DFT results

GGA-PBEsol predicts that hexagonal manganese iridium nitride Mn2IrN (P-6m2, no. 187) has a calculated bandgap of 0.00 eV.
HSE predicts that a (001)-oriented monoclinic Co-Ni compound Co5Ni2 surface (C2/m, no. 12) (5.4 Å film) has a near-Fermi-level density of states (DOS, window half-width ≈ 0.2 eV) of 0.185 states/eV per atom, a DOS spin polarization near EF of 26.22 % and a maximum atom-resolved spin moment of 2.336 μB.
r²SCAN predicts that a (11-20)-oriented rhombohedral Al2PAs surface (R-3m, no. 166) (3.6 Å film) has a γ_surf of 0.50 J m⁻².
HSE gives a V_{Ni}^{0} center (site 1 of 3) in hexagonal W-Ni compound WNi7 (P-6m2, no. 187) (24-atom cell, W-rich) (remark: doubtful: it includes the strain energy of another functional's geometry) a defect formation energy of 1.20 eV.